Computed values

| crystal | symmetry | functional | result |
|---|---|---|---|
| Pb3Zn3S2Se4 | P4mm | PET-MAD-S 1.6 (machine-learned potential) | heat of formation -0.53 eV atom⁻¹ |
| TaNbC2 | P4/mmm | GGA-PBEsol | atomic volume 11.0 Å3/atom |
| Mg2CdPCl3 | P4/mmm | PET-OMAD-S (machine-learned potential) | elastic modulus C44 30.76 GPa |
| TiSiO4 | Cmmm | rSCAN | calculated smallest valence-to-conduction band gap at the same k-point 1.524 eV |